{"formula": "tetragonal SnSi₇", "sg": "I4̄2m", "case": "ε_biax = -3% in the (001) plane, all other strains zero", "xc": "hybrid DFT (HSE06)", "theoretical energy band gap [eV]": 0.74}
{"formula": "tetragonal Au₂ZnGeTe₄", "sg": "I4̄", "xc": "vdW-DF-cx", "theoretical energy band gap [eV]": 0.00}